Computed values

NbSn₄S₆Se₄ in P3m1, trigonal, +2.4% [112̄0]/[11̄00] shear strain; LDA; density of states within about 0.4 eV of the Fermi level 0.197 states/eV per atom
PbSn₄HgSe₆ in P2/m, monoclinic, biaxial ε∥ = +1%, (010) plane; v2-sregTM; density of states within about 0.4 eV of the Fermi level 0.220 states/eV per atom
AlCoAg₁₄ in Cmmm, orthorhombic; GGA-PBEsol; density of states within about 0.4 eV of the Fermi level 0.450 states/eV per atom; spin polarisation near the Fermi level -39.53 %; largest spin moment on one atom 1.758 μB
Nb₂MoO₆ in P3̄1c, trigonal; GGA-PBEsol; density of states within about 0.4 eV of the Fermi level 0.596 states/eV per atom; energy relative to the P-31m order with 67% unlike pairs -81.55 meV/atom
Ru6In5Sn in Cmmm, +1% biaxial strain in the (001) plane; GGA-PBEsol; density of states within about 0.4 eV of the Fermi level 0.978 states/eV per atom; energy relative to the unstrained cell 2.436 meV/atom; mean in-plane stress, positive in tension 2.497 GPa
copper aluminium diselenide (CuAlSe₂) in Pmn2₁, orthorhombic; LDA; density of states within about 0.4 eV of the Fermi level 0.048 states/eV per atom
Ta₃ReS₈ in P6̄m2, hexagonal, biaxially strained by +4.5% in the (0001) plane, cell otherwise fixed; rev-vdW-DF2; density of states within about 0.4 eV of the Fermi level 0.631 states/eV per atom; energy relative to the unstrained cell 57.20 meV/atom; mean in-plane stress, positive in tension 10.12 GPa
Pd₆Au₅In in P2/m, monoclinic; GGA-PBEsol (remark: doubtful: the average over energy may be far from the value at the Fermi level itself, and can even change the other way); density of states within about 0.4 eV of the Fermi level 0.536 states/eV per atom
ordered NbMo₀.₅W₀.₅Se₅ in P4̄m2, tetragonal; GGA-PBEsol; density of states within about 0.4 eV of the Fermi level 0.506 states/eV per atom
Hf₂TaWCr₈ in P4̄m2, tetragonal; LDA; density of states within about 0.4 eV of the Fermi level 0.933 states/eV per atom
RuCuZn₂ in P4₂/mmc, tetragonal; rMS-RPBEl; density of states within about 0.4 eV of the Fermi level 0.531 states/eV per atom; spin polarisation near the Fermi level -16.15 %; largest spin moment on one atom 0.825 μB
Al₃RhCo₄Ir₄ in P2/m, monoclinic; HSE; density of states within about 0.4 eV of the Fermi level 0.327 states/eV per atom; spin polarisation near the Fermi level -26.50 %; largest spin moment on one atom 2.371 μB
NiWSe₄ in P2/c, monoclinic, +0.75% [100] uniaxial strain; r²SCAN; density of states within about 0.4 eV of the Fermi level 0.624 states/eV per atom; energy relative to the unstrained cell 0.273 meV/atom; uniaxial stress, positive in tension 0.606 GPa
Y₅ScNi₂Zn₄ in C2/m, monoclinic, biaxial ε∥ = +2%, (001) plane; r²SCAN+rVV10+SOC; density of states within about 0.4 eV of the Fermi level 0.649 states/eV per atom
TaSn₂Pt₂Se₁₀ in P3̄m1, trigonal; rVV10; density of states within about 0.4 eV of the Fermi level 0.293 states/eV per atom
VNiSi in Pnma; rMS-RPBEl; density of states within about 0.4 eV of the Fermi level 0.728 states/eV per atom